As on a lattice site adjacent to Zn on a lattice site in c-Si (charge 0, spin 1/2, about Cs symmetry, nucleus: Si with 4 Si at 2.35 to 2.36 Å, 3.81 Å from the atom with the most spin, mean of 2 alike, the higher in isotropic coupling's size of 2 such) was studied in r2SCAN on HSE06 geometries (remark: the isotropic part lacks core polarization), where its A_iso(²⁹Si) equals -7.93 MHz and its ²⁹Si anisotropic hyperfine parameter b (with A∥ = a + 2b) equals -2.67 MHz.